Simulation summary

At the r²SCAN level, the neutral point defect C_{Si} (4-fold site) in monoclinic GeSi₄C₄Sn (Cm) (30-atom cell, from the pure elements) shows an E_f of 4.16 eV. At the r2SCAN+rVV10 level, a neutral Ru vacancy (next to 8 Al, 1 Co and 5 Ru) in NbRu3Co2Al4 (P4mm) (40-atom cell, from the pure elements) (remark: doubtful) shows an E_f of 1.75 eV. According to r2SCAN+D3(BJ)-ATM, the neutral point defect V_{Zn} (site 5 of 5) in trigonal Zn₅MgS₅Se (P3m1) (36-atom cell, from the pure elements) has an E_f of 4.73 eV. According to OFR2, the neutral point defect V_{Zr} (site 1 of 4) in triclinic Zr₄Hf₃CN₆ (P1) (28-atom cell, from the pure elements) (remark: doubtful: it includes the strain energy of another functional's geometry) has an E_f of 3.31 eV. At the HSE06 level, the neutral point defect V_{Ge} in rhombohedral Sn₂Ge₃SiN₈ (R3m) (28-atom cell, from the pure elements) (remark: doubtful: it includes the strain energy of another functional's geometry) shows an E_f of 7.32 eV. According to PET-MAD-S 1.6 (machine-learned potential), the neutral point defect V_{Zr} in trigonal PdZr₃Hf₃Sb₂ (P31m) (27-atom cell, from the pure elements) has an E_f of 2.95 eV. At the PBEsol level, a neutral C vacancy (site 3 of 3) in ZrTi7C4 (Pm) (36-atom cell, from the pure elements) shows an E_f of 3.07 eV. According to PBEsol, a neutral Se vacancy in NpOSe (P4/nmm) (24-atom cell, from the pure elements) has an E_f of 1.96 eV. At the MACE-MPA-0 (machine-learned potential) level, the neutral point defect V_{As} in hexagonal BeNaAs (P6₃/mmc) (54-atom cell, from the pure elements) shows an E_f of 3.44 eV. At the LDA level, a neutral In-on-Sb antisite (site 1 of 2) in In4AsSb3 (P-1) (32-atom cell, from the pure elements) (remark: doubtful: it includes the strain energy of another functional's geometry) shows an E_f of 0.04 eV. According to r2SCAN+D3(BJ), a neutral S interstitial in HfSnS4 (C2/m) (36-atom cell, from the pure elements) has an E_f of 0.77 eV. At the PBEsol level, the neutral point defect Oᵢ in triclinic Sn₃Ag₂GeTe₆ (P1̄) (36-atom cell, from the pure elements) shows an E_f of -0.75 eV. At the r2SCAN+D3(BJ) level, the neutral point defect Te_{Sn} (next to 6 Te) in trigonal SnHfS₂Te₂ (P3m1) (36-atom cell, from the pure elements) (remark: doubtful: it includes the strain energy of another functional's geometry) shows an E_f of 0.78 eV. At the HSE06 level, the neutral point defect V_{P} (5-fold site) in tetragonal Pd₂Pt₂Ca₂P₃ (I4̄m2) (36-atom cell, from the pure elements) (remark: doubtful: it includes the strain energy of another functional's geometry) shows an E_f of 2.77 eV. According to PET-OMat-S (machine-learned potential), a neutral Au-on-Zn antisite in Au4ZnGe (Fddd) (36-atom cell, from the pure elements) (remark: doubtful: it relaxed to a cell whose proportions differ from the given one's by over 8%) has an E_f of 0.47 eV. According to r²SCAN, the neutral point defect Srᵢ in tetragonal CrSrF₄ (I4/mcm) (24-atom cell, from the pure elements) has an E_f of 1.67 eV. At the MACE-MPA-0 (machine-learned potential) level, the neutral point defect Nb_{V} (site 2 of 4) in monoclinic Co₂VNbGe₂ (Pm) (48-atom cell, from the pure elements) shows an E_f of -0.31 eV. At the MS-PBEl level, the neutral point defect V_{Se} (6-fold site) in monoclinic In₆Se₃S₂ (C2/m) (33-atom cell, from the pure elements) (remark: doubtful: it includes the strain energy of another functional's geometry) shows an E_f of 2.02 eV. At the rSCAN level, a neutral Yb vacancy in YbZn2As2 (P-3m1) (30-atom cell, from the pure elements) (remark: doubtful: it includes the strain energy of another functional's geometry) shows an E_f of 4.65 eV. At the SOGGA level, the neutral point defect Cu_{Mg} in cubic CuRhZrMg (F4̄3m) (32-atom cell, from the pure elements) (remark: doubtful: it includes the strain energy of another functional's geometry) shows an E_f of 0.89 eV. According to rSCAN, the neutral point defect V_{Te} (next to 3 Cd and 3 Pb) in trigonal CdPb₂SeTe₂ (P3m1) (24-atom cell, from the pure elements) (remark: doubtful: it includes the strain energy of another functional's geometry) has an E_f of 2.12 eV. At the r²SCAN level, the neutral point defect V_{Ta} (6-fold site) in triclinic WTa₂CN₂ (P1) (36-atom cell, from the pure elements) shows an E_f of 4.49 eV. At the SevenNet-0 (machine-learned potential) level, a neutral Y vacancy in YPt4GaAl2 (R-3m) (32-atom cell, from the pure elements) shows an E_f of 4.04 eV. At the HSE06 level, a neutral Al vacancy (next to 6 Al, 1 Pt and 7 Rh) in Rh5PtAl6 (Cmmm) (36-atom cell, from the pure elements) (remark: doubtful: it includes the strain energy of another functional's geometry) shows an E_f of 2.47 eV. At the PBEsol level, the neutral point defect Mo_{Ta} in orthorhombic Mo₃W₄Ta (Pmmm) (32-atom cell, from the pure elements) shows an E_f of 0.28 eV. At the HSE06 level, the neutral point defect Y_{Ca} (8-fold site) in tetragonal Pt₄YCa₃ (I4/mmm) (32-atom cell, from the pure elements) (remark: doubtful: it includes the strain energy of another functional's geometry) shows an E_f of -1.21 eV. At the PBEsol level, the neutral point defect V_{Mo} in tetragonal La₂GeMoO₈ (I4̄) (48-atom cell, from the pure elements) shows an E_f of 16.98 eV. According to MACE-MPA-0 (machine-learned potential), the neutral point defect V_{La} in hexagonal Al₂Pt₃La (P6/mmm) (36-atom cell, from the pure elements) has an E_f of 2.60 eV. According to r²SCAN, a neutral In-on-Al antisite (site 2 of 4) in In2Al2N3P (Pm) (32-atom cell, from the pure elements) has an E_f of 2.79 eV. According to mBEEF, a neutral Nb-on-Ta antisite in TaNbMo6 (P4/mmm) (32-atom cell, from the pure elements) (remark: doubtful: it includes the strain energy of another functional's geometry) has an E_f of 0.12 eV. At the PBEsol level, the neutral point defect Nᵢ in tetragonal RuNb₂ (I4/mmm) (27-atom cell, Ru-rich) shows an E_f of -1.50 eV. At the PBEsol level, the neutral point defect V_{La} in tetragonal Ni₃La₂P₄ (P4̄m2) (36-atom cell, from the pure elements) shows an E_f of 4.97 eV.